Simulation summary

Ga$_3$InAs$_3$Sb (Cm) by GFN1-xTB (tight binding) => B$_0$ 59 GPa